First-principles data

At the r2SCAN+rVV10 level, Ag2HgSiTe2Se2 (Fmm2) shows a single-crystal elastic constant C44 of 13.9 GPa, a single-crystal elastic constant C55 of 20.3 GPa and a single-crystal elastic constant C66 of 8.7 GPa. According to r2SCAN+rVV10, K2P2Pd (Cmcm, No. 63) has a single-crystal elastic constant C11 of 49.1 GPa, a single-crystal elastic constant C12 of 18.7 GPa, a single-crystal elastic constant C13 of 7.2 GPa, a single-crystal elastic constant C22 of 39.1 GPa, a single-crystal elastic constant C23 of 25.7 GPa and a single-crystal elastic constant C33 of 62.4 GPa.